Task: estimate the r²SCAN result for Hf3ZrN4 (P-6m2).
Answer: calculated energy band gap 0.00 eV

Task: estimate the HSE result for Zr3RhO (Cmcm).
Answer: calculated energy band gap 0.00 eV

Q: What does HSE give for Ga2GeSe (P-4m2)?
A: The calculated energy band gap is 0.86 eV.

Task: estimate the HSE result for Be2TeSe (I-42d).
Answer: calculated energy band gap 2.94 eV

Task: estimate the r²SCAN result for V6GeSi (Pm-3).
Answer: calculated energy band gap 0.00 eV

Q: What does HSE give for InV2O5 (Cmcm)?
A: The calculated energy band gap is 0.00 eV.

Q: What does HSE give for orthorhombic SnWO4?
A: The calculated energy band gap is 2.11 eV.
When it is measured, the band gap is 1.7 eV (α, orthorhombic).

Task: estimate the r2SCANh result for Nb2O3 (C2/c).
Answer: calculated energy band gap 0.00 eV

Task: estimate the r2SCAN+rVV10 result for Rb2InGe4As7 (Cm) (no spin).
Answer: calculated energy band gap 0.14 eV

Task: estimate the vdW-DF-cx result for Bi3TeS2 (P-3m1).
Answer: calculated energy band gap 0.00 eV

Task: estimate the HSE result for Sr2Sb2O7 weberite.
Answer: calculated energy band gap 3.41 eV
In the lab, Sr2Sb2O7 (Imma) shows a band gap of 4.0 eV (weberite).

Q: What does HSE06+D3 give for InSeCl (Pmmn)?
A: The calculated energy band gap is 1.67 eV.

Q: What does HSE give for Ca3PbS4 (R-3m)?
A: The calculated energy band gap is 3.00 eV.

Task: estimate the r2SCAN+rVV10 result for Zr6Mn7 (C2/m).
Answer: calculated energy band gap 0.00 eV

Task: estimate the HSE result for AgP3S6 (P2/c).
Answer: calculated energy band gap 2.73 eV

Q: What does r2SCAN+rVV10 give for Ca3AlAs3 (Pnma)?
A: The calculated energy band gap is 1.03 eV.

Q: What does HSE give for SrHo2PdO5 (P4/mbm) (remark: 4f levels left out)?
A: The calculated energy band gap is 3.99 eV.

Q: What does HSE give for MgCdSe2 (P-4m2)?
A: The calculated energy band gap is 2.46 eV.

Q: What does HSE give for Pb4Se3S (P4/mmm)?
A: The calculated energy band gap is 0.68 eV.

Task: estimate the HSE result for CaGaO(BO3) (Ccc2).
Answer: calculated energy band gap 5.83 eV

Task: estimate the HSE06+D3 result for Cs2Se (Pnma).
Answer: calculated energy band gap 3.03 eV

Task: estimate the vdW-DF-cx result for SnGeSe2 (R3m).
Answer: calculated energy band gap 0.14 eV

Task: estimate the HSE result for CsNdCdTe3 (Cmcm) (remark: 4f levels left out).
Answer: calculated energy band gap 2.14 eV

Task: estimate the DD-r2SCANH with spin-orbit coupling result for Mg2HgCdSe4 (I-42m).
Answer: calculated energy band gap 2.33 eV